First-principles data

PET-OMat-S (machine-learned potential) gives Ta₂W₂Al [I4/mmm] an average volume per atom of 16.8 Å³ per atom.
PET-OMAD-S (machine-learned potential) predicts that AlPb [P4/mmm] has an average volume per atom of 24.1 Å³ per atom.